Compound, Symmetry, Case, Theory, Remark, Result
amorphous In-Zn oxide (In:Zn = 1:5), -, "Zn atom (with a share of the trapped electrons; neighbours O at 1.94, 1.94 and 2.03 Å; nearest metal In at 2.68 Å; 1.68 Å from the defect) at an O vacancy (charge 0; the missing O was bonded to 1 In and 4 Zn; nearest metals Zn at 1.7 Å, Zn at 1.7 Å, In at 2.3 Å, Zn at 2.3 Å and Zn at 2.4 Å)", r2SCAN ΔSCF, not checked against measurements; a learned potential made the glass; it may ionize in a larger cell, "Zn 2p chemical shift in binding energy, referenced to the average of all Zn sites in the defect-free film -0.05 eV"
reaction Ir(C2H5)(CO)3* + H* → Ir(CO)3* + C2H6* on the Ir(111) surface, -, -, RPBE//rev-vdW-DF2, this method puts whole depositions too far uphill; a ligand is bound by another atom than usual, ΔE_rxn (species adsorbed separately) -0.54 eV
a-InGaZnO4 obtained at a quenching rate of 3 K ps⁻¹, -, "O atom (bonded to 1 In, 1 Ga and 2 Zn; 3.50 Å from the defect) at an O vacancy holding one H (charge -1; as H on metal; the missing O was bonded to 1 In, 1 Ga and 1 Zn; nearest metals In at 1.7 Å, Ga at 1.8 Å, Zn at 2.1 Å, Zn at 2.8 Å and Ga at 3.1 Å)", r²SCAN, "not checked against measurements; a learned potential made the glass; metals trap two of the electrons, and in HSE06 such forms are almost never as stable as charge +1; without the cell's charged background, about 0.2 eV higher per unit of positive charge; with the core hole its sign may differ", "initial-state O 1s binding energy relative to the average for oxygen in the defect-free film 0.22 eV; O 1s binding energy shift in the initial-state approximation, relative to the same atom without the defect -0.11 eV"
solid Ga(py)I3, -, "molecular crystal, space group P-1, 2 formula units per primitive cell", rev-vdW-DF2, "this method missed its lab check on differences between like compounds; melting and decomposition are ignored; this method overstates metal-organics' vapor pressures, on average over tenfold; a very soft mode may overstate the entropy and pressure; this functional's sublimation energies depend on the pseudopotentials", log10 vapour pressure (Pa) at 25 °C -4.5; log10 vapour pressure (Pa) at 125 °C 0.6; log10 vapour pressure (Pa) at 175 °C 2.3; log10 vapour pressure (Pa) at 225 °C 3.6; T_sub at a vapor pressure of 1 Torr 444 K
Nb_W–H_ad complex in free-standing monolayer 2H-WSe2, -, -, dielectric-dependent range-separated hybrid r2SCAN, the same atoms are lower as another defect; such values missed their lab check, trap level E_t − E_v (0/-) 2.25 eV; trap depth E_c − E_t (0/-) 0.33 eV; CTL (0/-1) w.r.t. vacuum -3.52 eV
gas-phase reaction PCl2I → PCl2 + I, -, -, PBE0-D3(BJ), -, "bond dissociation enthalpy at 298 K 187.3 kJ/mol; entropy of reaction, ΔS_rxn (T = 298 K, P = 1 bar) 127 J/(mol K)"
NiAl (nickel monoaluminide), "Pm-3m, cubic", "freestanding (111) thin film (t = 0.74 nm), conduction along [1-21] at 300 K, ordered array of 7.1 chlorine adatoms per nm² on the upper face of 9 atomic layers ending in aluminum on both sides", RPBE on rescaled r2SCAN geometries, not checked against measurements, "ballistic conductance per unit width G/W 8.85 G₀/nm; ballistic electrical conductance divided by cross-section area 0.905 ×10¹⁵ S/m²; ratio of ballistic conductance per cross-sectional area to that of the bulk 0.892; relative conductivity σ/σ_bulk (constant-τ approximation, same τ for both) 0.789; ballistic conductance normalised by that of the bare film for the same transport direction 0.900"
AlSb (aluminum antimonide), -, Ti_i, DD-RSH-CAM, -, "shortest Ti–Al bond length, q = +2 2.80 Å; shortest Ti–Al bond length, q = +1 2.75 Å; shortest Ti–Al bond length, q = 0 2.68 Å"